Calculated properties

1. rutile TiO2 (P42/mnm), Sr on Ti's site: r²SCAN displacement of the Sr atom from the lattice site (charge 0) 0.59 Å